DFT results

r²SCAN gives A15 V₃Rh a V 3d projected DOS at the Fermi level (states/eV per V atom) of 0.53 and a Rh 4d projected DOS at the Fermi level (states/eV per Rh atom) of 0.23.
r²SCAN predicts that BaZn₂AlSi (space group Imm2) has a Ba 5d projected DOS at the Fermi level (states/eV per Ba atom) of 0.43, a Zn 3d projected DOS at the Fermi level (states/eV per Zn atom) of 0.009, an Al 3p projected DOS at the Fermi level (states/eV per Al atom) of 0.28 and a Si 3p projected DOS at the Fermi level (states/eV per Si atom) of 0.22.
r²SCAN predicts that CaRu₃O₁₂ (space group R3c) has a Ca 3d projected DOS at the Fermi level (states/eV per Ca atom) of 0.087, a Ru 4d projected DOS at the Fermi level (states/eV per Ru atom) of 0.95 and an O 2p projected DOS at the Fermi level (states/eV per O atom) of 0.39.
r²SCAN predicts that SrCuAs₂ (space group Cmcm) has a Sr 4d projected DOS at the Fermi level (states/eV per Sr atom) of 0.13, a Cu 3d projected DOS at the Fermi level (states/eV per Cu atom) of 0.14, an As 4s projected DOS at the Fermi level (states/eV per As atom) of 0.033 and an As 4p projected DOS at the Fermi level (states/eV per As atom) of 0.36.
r²SCAN predicts that LaCuZn2Ga (space group Imm2) has a La 5d projected DOS at the Fermi level (states/eV per La atom) of 1.35, a La 4f projected DOS at the Fermi level (states/eV per La atom) of 0.10, a Cu 3d projected DOS at the Fermi level (states/eV per Cu atom) of 0.14, a Zn 3d projected DOS at the Fermi level (states/eV per Zn atom) of 0.016, a Ga 4s projected DOS at the Fermi level (states/eV per Ga atom) of 0.033 and a Ga 4p projected DOS at the Fermi level (states/eV per Ga atom) of 0.62.
r²SCAN gives Ni₆RhZn (space group Fmmm) a Ni 3d projected DOS at the Fermi level (states/eV per Ni atom) of 0.87, a Rh 4d projected DOS at the Fermi level (states/eV per Rh atom) of 0.70 and a Zn 3d projected DOS at the Fermi level (states/eV per Zn atom) of 0.017.
r²SCAN predicts that LaNiCu2 (space group Cmcm) has a La 5d projected DOS at the Fermi level (states/eV per La atom) of 0.68, a La 4f projected DOS at the Fermi level (states/eV per La atom) of 0.090, a Ni 3d projected DOS at the Fermi level (states/eV per Ni atom) of 0.45 and a Cu 3d projected DOS at the Fermi level (states/eV per Cu atom) of 0.098.
r²SCAN predicts that Cs2Mg3ScF12 (space group R-3m) has a Sc 3d projected DOS at the Fermi level (states/eV per Sc atom) of 0.008 and a F 2p projected DOS at the Fermi level (states/eV per F atom) of 0.69.
r²SCAN predicts that LaRhAs (space group P6₃/mmc) has a La 5d projected DOS at the Fermi level (states/eV per La atom) of 0.46, a La 4f projected DOS at the Fermi level (states/eV per La atom) of 0.12, a Rh 4d projected DOS at the Fermi level (states/eV per Rh atom) of 1.36, an As 4s projected DOS at the Fermi level (states/eV per As atom) of 0.020 and an As 4p projected DOS at the Fermi level (states/eV per As atom) of 0.83.
r²SCAN gives SrIrSn₅ (space group P4/mmm) a Sr 4d projected DOS at the Fermi level (states/eV per Sr atom) of 0.10, an Ir 5d projected DOS at the Fermi level (states/eV per Ir atom) of 0.33, a Sn 5s projected DOS at the Fermi level (states/eV per Sn atom) of 0.064 and a Sn 5p projected DOS at the Fermi level (states/eV per Sn atom) of 0.24.
r²SCAN+rVV10 gives Sr₈Ga₂O (space group C2/m) a Sr 4d projected DOS at the Fermi level (states/eV per Sr atom) of 0.45, a Ga 4s projected DOS at the Fermi level (states/eV per Ga atom) of 0.015, a Ga 4p projected DOS at the Fermi level (states/eV per Ga atom) of 0.42 and an O 2p projected DOS at the Fermi level (states/eV per O atom) of 0.036.
r²SCAN gives Zr₂PdPt₅ (space group Pbam) a Zr 4d projected DOS at the Fermi level (states/eV per Zr atom) of 0.26, a Pd 4d projected DOS at the Fermi level (states/eV per Pd atom) of 0.041 and a Pt 5d projected DOS at the Fermi level (states/eV per Pt atom) of 0.036.
r²SCAN predicts that SrPdCuAs₂ (space group P4/nmm) has a Sr 4d projected DOS at the Fermi level (states/eV per Sr atom) of 0.15, a Pd 4d projected DOS at the Fermi level (states/eV per Pd atom) of 0.25, a Cu 3d projected DOS at the Fermi level (states/eV per Cu atom) of 0.14, an As 4s projected DOS at the Fermi level (states/eV per As atom) of 0.022 and an As 4p projected DOS at the Fermi level (states/eV per As atom) of 0.37.
r²SCAN+rVV10 gives CaInGaBi (space group Pmmm) a Ca 3d projected DOS at the Fermi level (states/eV per Ca atom) of 0.26, an In 5s projected DOS at the Fermi level (states/eV per In atom) of 0.11, an In 5p projected DOS at the Fermi level (states/eV per In atom) of 0.34, a Ga 4s projected DOS at the Fermi level (states/eV per Ga atom) of 0.094, a Ga 4p projected DOS at the Fermi level (states/eV per Ga atom) of 0.36 and a Bi 6s projected DOS at the Fermi level (states/eV per Bi atom) of 0.041.
r²SCAN gives Ca₃Pd₂Au₂ (space group C2/m) a Ca 3d projected DOS at the Fermi level (states/eV per Ca atom) of 0.32, a Pd 4d projected DOS at the Fermi level (states/eV per Pd atom) of 0.11 and an Au 5d projected DOS at the Fermi level (states/eV per Au atom) of 0.047.
r²SCAN predicts that VMoRu (space group P4/nmm) has a V 3d projected DOS at the Fermi level (states/eV per V atom) of 0.64, a Mo 4d projected DOS at the Fermi level (states/eV per Mo atom) of 0.32 and a Ru 4d projected DOS at the Fermi level (states/eV per Ru atom) of 0.77.
r²SCAN gives PtIr₅S₈ (space group F-43m) a Pt 5d projected DOS at the Fermi level (states/eV per Pt atom) of 0.58, an Ir 5d projected DOS at the Fermi level (states/eV per Ir atom) of 0.83 and a S 3p projected DOS at the Fermi level (states/eV per S atom) of 0.37.
r²SCAN gives ScTi2Al (space group Cmcm) a Sc 3d projected DOS at the Fermi level (states/eV per Sc atom) of 0.70, a Ti 3d projected DOS at the Fermi level (states/eV per Ti atom) of 0.84 and an Al 3p projected DOS at the Fermi level (states/eV per Al atom) of 0.35.
r²SCAN gives Ca₂Mg₂NiAs₃ (space group P6₃/mmc) a Ca 3d projected DOS at the Fermi level (states/eV per Ca atom) of 0.11, a Ni 3d projected DOS at the Fermi level (states/eV per Ni atom) of 1.50, an As 4s projected DOS at the Fermi level (states/eV per As atom) of 0.005 and an As 4p projected DOS at the Fermi level (states/eV per As atom) of 0.20.
r²SCAN+U predicts that TlNiAtO₆ (space group P312) has a Tl 6s projected DOS at the Fermi level (states/eV per Tl atom) of 0.015, a Tl 6p projected DOS at the Fermi level (states/eV per Tl atom) of 0.005, a Ni 3d projected DOS at the Fermi level (states/eV per Ni atom) of 0.26, an At 6p projected DOS at the Fermi level (states/eV per At atom) of 0.003 and an O 2p projected DOS at the Fermi level (states/eV per O atom) of 0.13.
r²SCAN predicts that LaFeGe2 (space group Cmmm) has a La 5d projected DOS at the Fermi level (states/eV per La atom) of 0.47, a La 4f projected DOS at the Fermi level (states/eV per La atom) of 0.093, a Fe 3d projected DOS at the Fermi level (states/eV per Fe atom) of 0.96, a Ge 4s projected DOS at the Fermi level (states/eV per Ge atom) of 0.033 and a Ge 4p projected DOS at the Fermi level (states/eV per Ge atom) of 0.21.
r²SCAN predicts that CaZn₅Ga₂ (space group Immm) has a Ca 3d projected DOS at the Fermi level (states/eV per Ca atom) of 0.26, a Zn 3d projected DOS at the Fermi level (states/eV per Zn atom) of 0.008, a Ga 4s projected DOS at the Fermi level (states/eV per Ga atom) of 0.034 and a Ga 4p projected DOS at the Fermi level (states/eV per Ga atom) of 0.36.
r²SCAN gives LaY₄S₅ (space group Immm) a La 5d projected DOS at the Fermi level (states/eV per La atom) of 0.73, a La 4f projected DOS at the Fermi level (states/eV per La atom) of 0.22, an Y 4d projected DOS at the Fermi level (states/eV per Y atom) of 0.77 and a S 3p projected DOS at the Fermi level (states/eV per S atom) of 0.075.
r²SCAN gives AgAl₄ (space group I4/m) an Ag 4d projected DOS at the Fermi level (states/eV per Ag atom) of 0.073 and an Al 3p projected DOS at the Fermi level (states/eV per Al atom) of 0.23.
r²SCAN predicts that ScMgZn₂ (space group P6₃/mmc) has a Sc 3d projected DOS at the Fermi level (states/eV per Sc atom) of 0.77 and a Zn 3d projected DOS at the Fermi level (states/eV per Zn atom) of 0.008.
r²SCAN gives Ti₄IrBi₂ (space group I4/mcm) a Ti 3d projected DOS at the Fermi level (states/eV per Ti atom) of 0.55, an Ir 5d projected DOS at the Fermi level (states/eV per Ir atom) of 0.16, a Bi 6s projected DOS at the Fermi level (states/eV per Bi atom) of 0.003 and a Bi 6p projected DOS at the Fermi level (states/eV per Bi atom) of 0.066.
r²SCAN gives CaZn₃Ge₂ (space group C2/m) a Ca 3d projected DOS at the Fermi level (states/eV per Ca atom) of 0.15, a Zn 3d projected DOS at the Fermi level (states/eV per Zn atom) of 0.008, a Ge 4s projected DOS at the Fermi level (states/eV per Ge atom) of 0.040 and a Ge 4p projected DOS at the Fermi level (states/eV per Ge atom) of 0.22.
r²SCAN+rVV10 gives Y2As (space group Cmcm) an Y 4d projected DOS at the Fermi level (states/eV per Y atom) of 0.85, an As 4s projected DOS at the Fermi level (states/eV per As atom) of 0.006 and an As 4p projected DOS at the Fermi level (states/eV per As atom) of 0.070.
r²SCAN gives Ir3S4 (space group C2/m) an Ir 5d projected DOS at the Fermi level (states/eV per Ir atom) of 0.20 and a S 3p projected DOS at the Fermi level (states/eV per S atom) of 0.11.
r²SCAN gives Sc₄IrCu₂Al (space group R-3m) a Sc 3d projected DOS at the Fermi level (states/eV per Sc atom) of 0.69, an Ir 5d projected DOS at the Fermi level (states/eV per Ir atom) of 0.12, a Cu 3d projected DOS at the Fermi level (states/eV per Cu atom) of 0.11 and an Al 3p projected DOS at the Fermi level (states/eV per Al atom) of 0.26.
r²SCAN predicts that ZrNi₁₅Si₄ (space group P4/mmm) has a Zr 4d projected DOS at the Fermi level (states/eV per Zr atom) of 0.13, a Ni 3d projected DOS at the Fermi level (states/eV per Ni atom) of 0.53 and a Si 3p projected DOS at the Fermi level (states/eV per Si atom) of 0.14.
r²SCAN predicts that YRu₃B₂ (space group P6/mmm) has an Y 4d projected DOS at the Fermi level (states/eV per Y atom) of 0.15, a Ru 4d projected DOS at the Fermi level (states/eV per Ru atom) of 1.01 and a B 2p projected DOS at the Fermi level (states/eV per B atom) of 0.13.